Simulation summary

Calculations on a free-standing α-Al₂O₃(101̄0) thin film (corundum, R3̄c, 12 cation layers) (Miller indices referred to a 4.8 × 4.8 × 13.0 Å cell, NH substituted for O, 3 per 62 Å² surface cell on each side) with LDA on r²SCAN+rVV10 geometries (remark: not checked against measurements) yield a surface energy (mean of both faces, relative to the crystal and free NH3 and H2O at 0 K) of 2.9 J/m², an energy relative to the bulk α (corundum, R-3c) phase and free NH3 and H2O at 0 K of 472.1 meV per cation and an energy change from the bare film (per O replaced by NH, taking up NH3 and giving off H2O, negative if favorable) of 0.449 eV.
Calculations on the crystal surface cut parallel to the (3 2 3̄) plane of molybdenum disilicide (MoSi₂) (C11b structure, unreconstructed, vicinal to (110)) with r²SCAN+rVV10 on rescaled PBEsol geometries (remark: not checked against measurements) yield a surface energy of 2.8 J/m².